Calculated properties

r²SCAN+rVV10 predicts that the added Co atom (originally bonded to 4 Cl) carrying 2 NMe2 (the surface has 2 Cl fewer) on CoCl2(10-14) with one added CoCl2 unit (1.49 nm² cell) has a Bader partial charge on the cobalt atom of 1.04 e, a sum of the Bader charges of the ligands of -0.88 e, a displacement of the Co atom away from the surface of 0.12 Å, a d_min(Co–surface) of 2.33 Å and a remaining back-bond count of the Co atom to the surface of 2.